First-principles data

GeO2 on Ge(110), Ge dangling bond (backed by three Ge) (charge 0; spin moment 1 μB; 0.9 Å into the Ge from the interface; nearest its centre are Ge at 0.0 Å, Ge at 2.4 Å and Ge at 2.4 Å) in a stack; PBEsol on HSE06 geometries (remark: atoms' shifts narrowly missed their lab check; one small model of the interface); defect-induced initial-state Ge 2p core-level shift for one atom 0.0 Å from the defect center: -0.06 eV; change in Ge 2p binding energy on introducing the defect (initial-state model, 2-atom average for the lower-valued of 2 kinds of site 2.4 Å from the defect centre): -0.04 eV; defect-induced Ge 2p core-level binding energy shift (initial-state approximation, single atom at 2.4 Å from the defect centre, higher-valued of 2 groups there): 0.01 eV; defect-induced initial-state O 1s core-level shift for one atom 3.3 Å from the defect center: -0.03 eV; defect-induced initial-state O 1s core-level shift for one atom 3.4 Å from the defect center: -0.01 eV; defect-induced initial-state O 1s core-level shift for one atom 3.5 Å from the defect center: 0.00 eV